When an In atom (bonded to 5 O at 2.09 to 2.29 Å) in In-Ga-O in the amorphous phase (In:Ga at. ratio 1:2) (melt-quench model no. 4, without defects) is calculated with HSE06 on r²SCAN geometries (remark: such values missed their lab check, which had only other elements; a learned potential made the glass), the quadrupole coupling C_Q of ¹¹⁵In is -267 MHz.
We ran HSE06 on r²SCAN geometries on an In atom (bonded to 5 O; 3.66 Å from the defect) at interstitial H (charge +1; as a hydroxyl; nearest metals In at 2.6 Å, Ga at 2.7 Å, In at 2.7 Å, In at 3.3 Å and In at 3.4 Å) in amorphous In-Ga-Zn-O (In:Ga:Zn = 10:1:1) (remark: such values missed their lab check, which had only other elements; a learned potential made the glass; includes a lasting rearrangement of the glass) and found that its quadrupole coupling C_Q of ¹¹⁵In is -145 MHz.
We ran r²SCAN on an In atom (bonded to 6 O; 3.75 Å from the defect) at an O vacancy holding one H (charge -1; as H on metal; the missing O was bonded to 4 In; nearest metals In at 1.7 Å, In at 2.3 Å, In at 2.4 Å, In at 2.7 Å and In at 3.2 Å) in In-Ga-O in the amorphous phase (In:Ga at. ratio 3:1) (remark: such values missed their lab check, which had only other elements; a learned potential made the glass; it may ionize in a larger cell; metals trap two of the electrons, and in HSE06 such forms are almost never as stable as charge +1) and found that its quadrupole coupling C_Q of ¹¹⁵In is 173 MHz and its field-gradient asymmetry η is 0.18.
When an In atom (bonded to 6 O; 3.13 Å from the defect) at interstitial H (charge -1; as H on metal; nearest metals In at 1.8 Å, In at 2.3 Å, In at 2.5 Å, In at 3.1 Å and In at 3.1 Å) in amorphous In-Zn oxide (In:Zn = 5:1) is calculated with LAK on r²SCAN geometries (remark: such values missed their lab check, which had only other elements; a learned potential made the glass; usually not the lowest form at this charge; includes a lasting rearrangement of the glass), the quadrupole coupling C_Q of ¹¹⁵In is -213 MHz.